DFT results

Formula & Space group & Case & Functional & Average volume per atom [Å³ per atom] \\
\hline
Cu2Sc2STe3 & C2, #5 & biaxially strained by +1% in the (100) plane & PET-OMat-S+D3(BJ) (machine-learned potential) & 22.4 \\